InAl2N3 (space group Cmc21), neutral Al vacancy (site 1 of 2), 24-atom cell / PBEsol (remark: doubtful: it relaxed to a cell whose proportions differ from the given one's by over 8%) / total spin magnetic moment of the cell 2.875 μB / largest single-site spin moment (m_max) 0.436 μB
SnCu₄Mg (space group F4̄3m), neutral H in an interstitial position (Hᵢ), 24-atom supercell, referenced to the pure elements / LDA (remark: doubtful: it includes the strain energy of another functional's geometry) / E_f 0.14 eV
MoW₂Si₅Ge (space group C2) / PET-MAD-S 1.6 (machine-learned potential) / volume 13.5 Å³/atom
BiInSb₂Se₂Te₄ (space group Pm) / r2SCAN / calculated bandgap energy 0.28 eV
SiC (space group Pm), O on the C site (OC) (site 2 of 6), 1 of 12 replaced / PBEsol / density of states N(E) averaged over approximately E_F ± 0.4 eV 0.107 states/eV per atom
InPd₂CaSr (space group Cc) / r2SCAN / E_form -0.73 eV per atom
InAgYNa(110) surface (space group P4mm), thickness t = 7.7 Å / PBE / mean nearest-neighbour distance 3.111 Å / distance between the top and bottom atomic planes of the slab 5.723 Å / minimum atomic pair distance r_min 2.966 Å
InTe (space group R3m), nanosheet, 1L / PBE+D3(BJ) / cleavage energy E_cl 0.31 J m⁻²